Compound  System  Method  Remark  Result
the aqueous cleavage of the Mo-O bond of MoO2(OH)-OMoO2OH (a cluster model of MoO3) by H3PO4  4 further explicit waters, etchant at 1 mol/L, a path on which the metal first binds the new group  r2SCAN-D4/SMD//B3LYP-D4  this method missed its lab check; the change with temperature is unreliable; the metal has fewer neighbors than in many solids, so may react far more easily than its film; the metal may hold too few waters; ωB97M-V's barriers on metals are below measured ones; forms with a further bridge, which can be much lower, were left out  decadic logarithm of the Eyring–Polanyi rate per bond in s⁻¹ at 80 °C with etchant at 1 mol dm⁻³ 6.8; decadic logarithm of the Eyring–Polanyi rate per bond in s⁻¹ at 160 °C with etchant at 1 mol dm⁻³ 7.7
Si(SiH$_{3}$)(OH)$_{2}$-H + H$_{2}$O$_{2}$ + F⁻ reaction in water oxidizing the Si-H bond (silicon cluster model)  multi-step oxidation pathway, 3 extra explicit waters, 1 mol L⁻¹ pre-associated etchant  LC-ωPBE-D3(BJ)/SMD//B3LYP-D4  this method missed its lab check; the change with temperature is unreliable  log10 k (Eyring, per bond, k in s⁻¹, 80 °C, 1 M preassociated etchant) -7.0
the aqueous cleavage of the Si-O bond of Si(OH)3-OTi(OH)3 (a cluster model of a silicate of Ti) by HF2⁻  3 further explicit waters, etchant at 1 mol/L, associative path  ωB97M-V/C-PCM//B3LYP-D4  this method missed its lab check; the change with temperature is unreliable; the metal has fewer neighbors than in many solids, so may react far more easily than its film; the metal may hold too few waters; forms with a further bridge, which can be much lower, were left out  decadic logarithm of the Eyring–Polanyi rate per bond in s⁻¹ at 80 °C with etchant at 1 mol dm⁻³ 7.5
aqueous cleavage of the Si-O bond of Si(OH)3-OC(O)CH3 (a cluster model of deposited SiO2) by F⁻  3 extra explicit H2O, [etchant] = 1 M, associative pathway  PBE0-D3(BJ)/SMD//B3LYP-D4  this method missed its lab check; the change with temperature is unreliable  decadic logarithm of the Eyring–Polanyi rate per bond in s⁻¹ at 80 °C with etchant at 1 mol dm⁻³ 6.4
the aqueous oxidation of the Si-Ge bond of SiF3-Ge(SiH3)3 (a cluster model of SiGe) by peracetic acid  3 further explicit waters, etchant at 1 mol/L, multistep oxidation  PBE0-D3(BJ)/SMD//B3LYP-D4  this method missed its lab check; the change with temperature is unreliable; ωB97M-V's barriers for Ge and SiGe are far above those from measured etch rates  decadic logarithm of the Eyring–Polanyi rate per bond in s⁻¹ at 80 °C with etchant at 1 mol dm⁻³ 4.2
cleavage of the Ti–O bond by aqueous OH⁻ in the Ti(OH)$_{3}$-OTi(OH)$_{3}$ cluster model of TiO$_{2}$  no explicit water beyond the model, etchant concentration 1 mol·L⁻¹, hydrolysis mechanism  ωB97M-V/C-PCM//B3LYP-D4  this method missed its lab check; the change with temperature is unreliable; the metal has fewer neighbors than in many solids, so may react far more easily than its film; the metal may hold too few waters; with so few waters the barrier may be far off; ωB97M-V's barriers on metals are below measured ones; forms with a further bridge, which can be much lower, were left out  decadic logarithm of the Eyring–Polanyi rate per bond in s⁻¹ at 80 °C with etchant at 1 mol dm⁻³ 8.3
Si-Si bond-cleavage reaction of SiH(NH$_{2}$)$_{2}$-SiH$_{3}$ with HF in aqueous medium (Si-rich silicon nitride cluster model)  3 extra explicit H2O, [etchant] = 1 M, associative pathway  r2SCAN-D4/SMD//B3LYP-D4  this method missed its lab check; the change with temperature is unreliable; probably overstates the barrier, as another protonated group would leave first  decadic logarithm of the Eyring–Polanyi rate per bond in s⁻¹ at 80 °C with etchant at 1 mol dm⁻³ 5.1
Si-Si oxidation in SiH(SiH$_{3}$)(OH)-SiH$_{3}$ (Si cluster model) by aqueous H$_{2}$O$_{2}$ + HF  concerted oxidation pathway, 3 extra explicit waters, 1 mol L⁻¹ pre-associated etchant  LC-ωPBE-D3(BJ)/SMD//B3LYP-D4  this method missed its lab check; the change with temperature is unreliable  log10 k (Eyring, per bond, k in s⁻¹, 80 °C, 1 M preassociated etchant) -5.6
Ge-O bond rupture in Ge(OH)$_{3}$-OH by H$_{2}$O$_{2}$ that retains its O-O bond, in aqueous solution  3 extra explicit H2O, [etchant] = 1 M, associative pathway  LC-ωPBE-D3(BJ)/SMD//B3LYP-D4  this method missed its lab check; the change with temperature is unreliable  decadic logarithm of the Eyring–Polanyi rate per bond in s⁻¹ at 80 °C with etchant at 1 mol dm⁻³ 2.4
the aqueous cleavage of the Y-O bond of Y(OH)F(H2O)-OY(OH)2(H2O) (a cluster model of Y2O3) by H3PO4  3 further explicit waters, etchant at 1 mol/L, a path on which the metal first binds the new group  r2SCAN-D4/SMD//B3LYP-D4  this method missed its lab check; the change with temperature is unreliable; the vibrations don't confirm a saddle; the metal has fewer neighbors than in many solids, so may react far more easily than its film; the metal may hold too few waters; ωB97M-V's barriers on metals are below measured ones; forms with a further bridge, which can be much lower, were left out  decadic logarithm of the Eyring–Polanyi rate per bond in s⁻¹ at 80 °C with etchant at 1 mol dm⁻³ 7.4; decadic logarithm of the Eyring–Polanyi rate per bond in s⁻¹ at 160 °C with etchant at 1 mol dm⁻³ 8.2
aqueous Si(SiH$_{3}$)$_{2}$F-SiH$_{3}$ + H$_{3}$O⁺ reaction (acid hydrolysis of the Si–Si bond in a cluster model of silicon)  3 extra explicit H2O, [etchant] = 1 M, associative pathway  DLPNO-CCSD(T)/CBS//B3LYP-D4 plus ωB97M-V/SMD solvation  this method missed its lab check; the change with temperature is unreliable; probably too high, as the hydronium must stay beside the bond  decadic logarithm of the Eyring–Polanyi rate per bond in s⁻¹ at 80 °C with etchant at 1 mol dm⁻³ -16.2; decadic logarithm of the Eyring–Polanyi rate per bond in s⁻¹ at 160 °C with etchant at 1 mol dm⁻³ -12.8
Si–Si scission by aqueous N(CH$_{3}$)$_{4}$⁺/OH⁻ in SiH(SiH$_{3}$)F-SiH$_{3}$ (Si cluster model)  extra explicit H2O: 3, etchant: 1 mol/L, preassociated, mechanism: associative  ωB97M-V/C-PCM//B3LYP-D4  this method missed its lab check; the change with temperature is unreliable  log10 k (Eyring, per bond, k in s⁻¹, 80 °C, 1 M preassociated etchant) 6.5
breaking of the Si-Si bond by HF in aqueous solution (SiGe modeled as the cluster Si(OH)$_{3}$-Si(SiH$_{3}$)$_{2}$GeH$_{3}$)  3 extra explicit H2O, [etchant] = 1 M, associative pathway  r2SCAN-D4/SMD//B3LYP-D4  this method missed its lab check; the change with temperature is unreliable  decadic logarithm of the Eyring–Polanyi rate per bond in s⁻¹ at 80 °C with etchant at 1 mol dm⁻³ 4.6
aqueous reaction of HF$_{2}$⁻ and NH$_{4}$⁺ with Si(NH$_{2}$)$_{3}$-N(SiH$_{3}$)$_{2}$ (a model cluster for Si3N4) that breaks the Si–N bond  extra explicit H2O: 3, etchant: 1 mol/L, preassociated, mechanism: associative  ωB97M-V/C-PCM//B3LYP-D4  this method missed its lab check; the change with temperature is unreliable; probably overstates the barrier, as another protonated group would leave first; a lower path may exist; ωB97M-V's Si-N barriers are far below those from measured etch rates  log10 k (Eyring, per bond, k in s⁻¹, 80 °C, 1 M preassociated etchant) -0.9
aqueous cleavage of the Si-Si bond of SiF-Si at a corner of a ten-atom cage cut from silicon and capped with H, as on a (111) face (a cluster model of silicon) by F⁻ with NH4⁺  extra explicit H2O: 3, etchant: 1 mol/L, preassociated, mechanism: associative  ωB97M-V/C-PCM//B3LYP-D4  this method missed its lab check; the change with temperature is unreliable; B3LYP-D4 and ωB97M-V disagree, so the saddle may be misplaced  log10 k (Eyring, per bond, k in s⁻¹, 80 °C, 1 M preassociated etchant) 0.0
cleavage of the Si–N bond by aqueous H$_{2}$PO$_{4}$⁻ in the Si(CH$_{3}$)$_{2}$(NH$_{2}$)-NHSiH$_{3}$ cluster model of SiCN  3 extra explicit H2O, [etchant] = 1 M, associative pathway  r2SCAN-D4/SMD//B3LYP-D4  this method missed its lab check; the change with temperature is unreliable; ωB97M-V's Si-N barriers are far below those from measured etch rates  decadic logarithm of the Eyring–Polanyi rate per bond in s⁻¹ at 80 °C with etchant at 1 mol dm⁻³ 5.5; decadic logarithm of the Eyring–Polanyi rate per bond in s⁻¹ at 160 °C with etchant at 1 mol dm⁻³ 5.1
Al–O bond cleavage in AlCl2(H2O)-OAl(OH)2(H2O) (a cluster model of Al2O3) by HF together with H3O⁺ in aqueous solution  3 further explicit waters, etchant at 1 mol/L, its parts already together, a path on which the metal first binds the new group  PBE0-D3(BJ)/SMD//B3LYP-D4  this method missed its lab check; the change with temperature is unreliable; the metal has fewer neighbors than in many solids, so may react far more easily than its film; the metal may hold too few waters; ωB97M-V's barriers on metals are below measured ones; forms with a further bridge, which can be much lower, were left out  log10 k (Eyring, per bond, k in s⁻¹, 80 °C, 1 M preassociated etchant) 7.2
H$_{3}$PO$_{4}$-induced splitting of SiF$_{3}$-OSiH$_{3}$ (SiO$_{2}$ model cluster) at its Si–O bond under aqueous conditions  4 extra explicit H2O, [etchant] = 1 M, associative pathway  LC-ωPBE-D3(BJ)/SMD//B3LYP-D4  this method missed its lab check; the change with temperature is unreliable  decadic logarithm of the Eyring–Polanyi rate per bond in s⁻¹ at 80 °C with etchant at 1 mol dm⁻³ 5.4; decadic logarithm of the Eyring–Polanyi rate per bond in s⁻¹ at 160 °C with etchant at 1 mol dm⁻³ 4.7
SiH$_{3}$–GeH$_{3}$ + H2O (aqueous Si–Ge cleavage assisted by H$_{3}$PO$_{4}$, SiGe cluster model)  explicit solvation by 3 extra waters, 1 molar etchant, direct channel, not via an adduct  PBE0-D3(BJ)/SMD//B3LYP-D4  this method missed its lab check; the change with temperature is unreliable; ωB97M-V's barriers for Ge and SiGe are far above those from measured etch rates  decadic logarithm of the Eyring–Polanyi rate per bond in s⁻¹ at 80 °C with etchant at 1 mol dm⁻³ -5.9; decadic logarithm of the Eyring–Polanyi rate per bond in s⁻¹ at 160 °C with etchant at 1 mol dm⁻³ -4.1
Si–N bond cleavage in the silicon nitride cluster model Si(NH$_{2}$)F$_{2}$-N(SiH$_{3}$)$_{2}$ by F⁻ with NH$_{4}$⁺ in aqueous solution  extra explicit H2O: 3, etchant: 1 mol/L, preassociated, mechanism: associative  r2SCAN-D4/SMD//B3LYP-D4  this method missed its lab check; the change with temperature is unreliable; probably overstates the barrier, as another protonated group would leave first; counts from a minimum that may not be reached; ωB97M-V's Si-N barriers are far below those from measured etch rates  log10 k (Eyring, per bond, k in s⁻¹, 80 °C, 1 M preassociated etchant) 5.7
Sc–O bond cleavage in Sc(OH)F(H$_{2}$O)-OSc(OH)$_{2}$(H$_{2}$O) (a cluster model of Sc$_{2}$O$_{3}$) by F⁻ in aqueous solution  3 extra explicit H2O, [etchant] = 1 M, incoming ligand coordinates to the metal first  LC-ωPBE-D3(BJ)/SMD//B3LYP-D4  this method missed its lab check; the change with temperature is unreliable; the metal has fewer neighbors than in many solids, so may react far more easily than its film; the metal may hold too few waters; ωB97M-V's barriers on metals are below measured ones; forms with a further bridge, which can be much lower, were left out  decadic logarithm of the Eyring–Polanyi rate per bond in s⁻¹ at 80 °C with etchant at 1 mol dm⁻³ 6.8
the aqueous cleavage of the Si-O bond of Si(CH3)(OH)2-OSiH3 (a cluster model of a low-k organosilicate) by acid hydrolysis with H3O⁺  2 further explicit waters, etchant at 1 mol/L, associative path  PBE0-D3(BJ)/SMD//B3LYP-D4  this method missed its lab check; the change with temperature is unreliable; probably too high, as the hydronium must stay beside the bond  decadic logarithm of the Eyring–Polanyi rate per bond in s⁻¹ at 80 °C with etchant at 1 mol dm⁻³ -1.7; decadic logarithm of the Eyring–Polanyi rate per bond in s⁻¹ at 160 °C with etchant at 1 mol dm⁻³ -0.6
cleavage of the Ge–O bond by HF in water for the Ge(OH)$_{3}$-OSiH$_{3}$ cluster model of oxidized SiGe  1 M etchant, no further explicit water, associative path  r2SCAN-D4/SMD//B3LYP-D4  this method missed its lab check; the change with temperature is unreliable  decadic logarithm of the Eyring–Polanyi rate per bond in s⁻¹ at 80 °C with etchant at 1 mol dm⁻³ 2.1
the aqueous cleavage of the Si-Si bond of Si(SiH3)(OH)2-SiH3 (a cluster model of silicon) by F⁻  no further explicit waters, etchant at 1 mol/L, associative path  LC-ωPBE-D3(BJ)/SMD//B3LYP-D4  this method missed its lab check; the change with temperature is unreliable; with so few waters the barrier may be far off  decadic logarithm of the Eyring–Polanyi rate per bond in s⁻¹ at 80 °C with etchant at 1 mol dm⁻³ 9.5